crystal & system & functional & remark & result \\
\hline
H3PO4-mediated Si–N bond hydrolysis in Si(NH2)3–N(CH3)SiH3 (SiCN cluster model) in water & 3 further explicit waters, etchant at 1 mol/L, associative path & ωB97M-V/C-PCM//B3LYP-D4 & this method missed its lab check; the change with temperature is unreliable; probably overstates the barrier, as another protonated group would leave first; rough, as its top isn't a saddle; B3LYP-D4 and ωB97M-V disagree, so the saddle may be misplaced; ωB97M-V's Si-N barriers are far below those from measured etch rates & log10 of the Eyring rate per bond in s⁻¹ (80 °C, 1 mol/L of etchant) 0.1; log10 of the Eyring rate per bond in s⁻¹ (160 °C, 1 mol/L of etchant) 2.4 \\
aqueous cleavage of the Si-H bond of Si(BH3⁻)(SiH3)(OH)-H (a cluster model of silicon with boron) by HF & 3 further explicit waters, etchant at 1 mol/L, associative path & DLPNO-CCSD(T)/CBS//B3LYP-D4 plus ωB97M-V/SMD solvation & this method missed its lab check; the change with temperature is unreliable & log10 of the Eyring rate per bond in s⁻¹ (80 °C, 1 mol/L of etchant) -6.8 \\